formula & symmetry & case & functional & work function [eV] \\
\hline
TiCoGa4Ge & P4/mmm & (102) surface, no spin & DFT-r2SCAN & 4.34 \\